1. WMoSe4 (space group P-6m2), neutral W-on-Mo antisite, under +0.75% of biaxial strain in the (0001) plane, 24-atom cell, from the pure elements: optB88-vdW (remark: doubtful: it includes the strain energy of another functional's geometry) energy of formation 0.5 eV